Computed values

Compound; Space group; Case; Functional; Remark; Computed direct band gap [eV]; experiment
beta-Al2TiO5; No. 63; -1.2% uniaxial strain along [010]; B1WC; -; 4.824; -
Cd2Pb2SeTe3; No. 156; -; BEEF-vdW; -; 1.245; -
Pb2SnSTe2; No. 156; +0.8% biaxial strain in the (0001) plane; vdW-DF3-opt2; -; 0.362; -
ZnTe; No. 181; +4.5% shear strain between [0001] and [1-100]; HLE17; -; 0.867; unstrained ZnTe (F-43m): band gap = 2.26 eV (298 K)
MgTl2SiSe4; No. 121; -; WC; -; 0.668; -
zincblende BeSe; -; +1.12% shear strain between [001] and [110]; DSH; -; 5.818; unstrained BeSe (zincblende, F-43m): smallest direct gap = 5.5 eV (direct gap at zone centre)
Sc2AlN3; I4/mmm; at 4.5 GPa; DFT (LDA); doubtful: the gap is so narrow that the bands may be crossed or inverted; 0.263; -
4H-SiC; No. 186; -0.5% biaxial strain in the (11-20) plane; DFT-HSE06; -; 4.407; unstrained SiC (3C, F-43m): smallest direct gap = 6.0 eV (298 K)
TaSe2H; R3m; on the lattice of TaS2H; HSE06+D3(BJ); -; 2.522; -
Sr2InO3F; No. 129; on the lattice of Ba2InO3F; DFT-HSE06; -; 4.027; -
Al2TeSe4; No. 87; -3% uniaxial strain along [110]; DFT-PBEsol; -; 1.736; -
AuAlS2; No. 156; on the lattice of AgAlS2; HSE12; -; 2.738; -
KTaO2; No. 194; -; HISS; -; 2.475; -
CaTl2O2; No. 166; -; r²SCAN+rVV10; -; 1.999; -
BiRhI6; C2; -; AK13; -; 1.591; -
Al2BAs3; No. 119; on the lattice of Al2BP3; DFT-r2SCAN; -; 1.081; -
PbHg2ZnTe4; R3m; on the lattice of CdHg2ZnTe4; CAM-B3LYP+SOC; -; 2.874; -
CsRb3Tl2In2Te4; No. 6; -; PBE0-1/3; -; 2.733; -
Th3S3H3IBr2; No. 8; -; HISS; -; 4.859; -
ordered Sc0.75In0.25N; No. 65; +4.5% biaxial strain in the (001) plane; DFT-HSE06; -; 1.621; -
CsY2TlSe4; No. 187; -; M06-SX; -; 3.029; -
CaMgSe2; No. 123; -0.5% biaxial strain in the (100) plane; DFT-PBEsol; -; 1.419; -
CaPbTe2; No. 123; on the lattice of CaSnTe2; DFT-HSE06; -; 1.344; -
half-Heusler ScPtSb; No. 216; -3% biaxial strain in the (110) plane, other dimensions held; TPSSh; -; 1.679; -
BTe; No. 164; -; mTASK; -; 3.342; -
Al7NAs6; No. 146; -; DFT-HSE06; -; 2.210; -
anti-Ruddlesden-Popper Ca4Sb2O; -; -; DFT-HSE06; -; 1.895; -
AgC2N3; No. 62; -; DFT-HSE06; -; 5.171; -
Lu2GeMoO8; No. 82; on the lattice of La2GeMoO8; HSE03+SOC; -; 3.441; -
GeSi2; No. 164; +3% biaxial strain in the (0001) plane, other dimensions held; evGW0@r²SCAN; -; 1.335; -
Rb2SrOsO6; Fm-3m; on the lattice of K2SrOsO6; DFT-PBEsol; -; 0.981; -
MgSnF6; Fm-3m; at 8 GPa; DFT (LDA); -; 5.454; -